a-InGaZnO4, Zn atom (bonded to 4 O; 2.98 Å from the defect) at an O vacancy holding one H (charge +1; as H on metal; the missing O was bonded to 1 In, 1 Ga and 1 Zn; nearest metals Ga at 1.7 Å, Zn at 2.1 Å, In at 2.3 Å, Zn at 2.8 Å and Zn at 3.0 Å) / r²SCAN (remark: not checked against measurements; a learned potential made the glass; without the cell's charged background, about 0.2 eV higher per unit of positive charge; with the core hole its sign may differ) / initial-state Zn 1s binding-energy shift (relative to its element's mean in the defect-free film): -0.31 eV / initial-state Zn 1s binding-energy shift (relative to the same atom without the defect): 0.17 eV
amorphous ternary oxide containing indium and zinc in a mole ratio of 1 to 3, Zn atom (bonded to 4 O; 3.99 Å from the defect) at an O vacancy holding one H (charge +1; as H on metal; the missing O was bonded to 1 In and 3 Zn; nearest metals Zn at 1.7 Å, In at 2.1 Å, Zn at 2.2 Å, Zn at 2.5 Å and Zn at 3.1 Å) / r²SCAN (remark: not checked against measurements; a learned potential made the glass; without the cell's charged background, about 0.2 eV higher per unit of positive charge; with the core hole its sign may differ) / initial-state Zn 1s binding-energy shift (relative to its element's mean in the defect-free film): 0.53 eV / initial-state Zn 1s binding-energy shift (relative to the same atom without the defect): 0.40 eV
a-In–Ga–Zn–O with cation ratio In:Ga:Zn = 1:1:2, Zn atom (bonded to 4 O; 3.40 Å from the defect) at an O vacancy holding one H (charge +1; as H on metal; the missing O was bonded to 2 Ga and 1 Zn; nearest metals Ga at 1.8 Å, Ga at 2.1 Å, Ga at 3.2 Å, Zn at 3.4 Å and Zn at 3.4 Å) / r²SCAN (remark: not checked against measurements; a learned potential made the glass; includes a lasting rearrangement of the glass; without the cell's charged background, about 0.2 eV higher per unit of positive charge; with the core hole its sign may differ) / initial-state Zn 1s binding-energy shift (relative to its element's mean in the defect-free film): -0.14 eV / initial-state Zn 1s binding-energy shift (relative to the same atom without the defect): 0.06 eV
amorphous In-Zn oxide (In:Zn = 1:5), Zn atom (bonded to 4 O; 3.07 Å from the defect) at an O vacancy holding two H (charge 0; as two H on metals; the missing O was bonded to 1 In and 3 Zn; nearest metals Zn at 2.0 Å, Zn at 2.1 Å, In at 2.4 Å, Zn at 2.6 Å and Zn at 2.6 Å) / r²SCAN (remark: not checked against measurements; a learned potential made the glass; with the core hole its sign may differ) / initial-state Zn 1s binding-energy shift (relative to its element's mean in the defect-free film): 0.14 eV / initial-state Zn 1s binding-energy shift (relative to the same atom without the defect): -0.01 eV